Calculated properties

- monoclinic Sn₃S₄Se₂ (#12): LDA computed band gap 0.80 eV